Compound, Space group, Method, Result
NbTi4N4, I4/m, r²SCAN, energy of formation -1.71 eV/atom
Nb5Ga3, I4/mcm, RPBE, adsorption energy of H by RPBE -1.03 eV